{"compound": "Nb2Co", "space_group": "No. 140", "system": "(101)-oriented surface, thickness t = 5.7 Å", "method": "HSE06 hybrid DFT", "workfunction [eV]": 4.10}
{"compound": "ordered In0.75Ga0.25P", "space_group": "No. 25", "system": "neutral indium-on-gallium antisite, supercell size: 32 atoms", "method": "r2SCAN meta-GGA", "average outward displacement of the defect's nearest neighbors [Å]": 0.145, "maximum host-atom displacement [Å]": 0.148}
{"compound": "HoOH", "space_group": "No. 216", "system": "(110)-oriented surface, thickness t = 5.5 Å", "method": "DFT (PBEsol)", "maximum atom-resolved spin moment [Bohr magnetons]": 3.825}
{"compound": "ordered In0.375Ga0.625Se0.5S0.5", "space_group": "No. 1", "system": "neutral oxygen in an interstitial position, supercell size: 32 atoms", "method": "SCAN0", "calculated largest gap near E_F [eV]": 2.699, "calculated electronic gap between occupied and empty levels [eV]": 2.699}
{"compound": "ordered Cd0.75Hg0.25O", "space_group": "No. 31", "system": "(110)-oriented surface, thickness t = 9.6 Å", "method": "DFT-LDA", "ionization potential (IP) [eV]": 6.28}
{"compound": "CaMnF6", "space_group": "R-3", "system": "Sn substituting for Ca, 1 in 4", "method": "r2SCAN meta-GGA", "total magnetic moment per cell [Bohr magnetons]": 14, "maximum atom-resolved spin moment [Bohr magnetons]": 3.138}
{"compound": "TiMo8", "space_group": "I4/mmm", "system": "(100) surface, 9.4 Å film", "method": "r2SCAN meta-GGA", "density of states N(E) averaged over approximately E_F ± 0.2 eV [states/eV per atom]": 0.738}
{"compound": "ordered MoS0.5Se0.25Te1.25", "space_group": "No. 156", "system": "neutral molybdenum monovacancy (site 2 of 4), 36-atom cell, chemical potentials of the pure elements", "method": "rev-vdW-DF2", "remark": "doubtful: two programs disagree under rev-vdW-DF2", "E_form [eV]": 3.47}
{"compound": "Zr6AuSn", "space_group": "No. 200", "system": "antimony incorporated on the tin sublattice, substitution level 1/4", "method": "r2SCAN meta-GGA", "density of states N(E) averaged over approximately E_F ± 0.4 eV [states/eV per atom]": 0.794}
{"compound": "ordered LaCuAl1.5Ga1.5", "space_group": "No. 5", "method": "r2SCAN+D3(BJ)-ATM+SOC", "average volume per atom [A^3/atom]": 19.0}
{"compound": "ordered In0.25Ga0.75Se", "space_group": "No. 25", "system": "neutral indium monovacancy, 32-atom cell, chemical potentials of the pure elements", "method": "HSE06+D3(BJ)", "remark": "doubtful: it includes the strain energy of another functional's geometry", "E_form [eV]": 2.91}
{"compound": "ZrFe5Ga7", "space_group": "C2", "system": "neutral Ga vacancy (next to 6 Fe, 7 Ga and 1 Zr), 26-atom cell", "method": "PBEsol+DMFT", "largest long-lived d-shell local moment in the paramagnetic state [Bohr magnetons]": 1.694, "largest instantaneous d-shell moment m_inst [Bohr magnetons]": 2.279}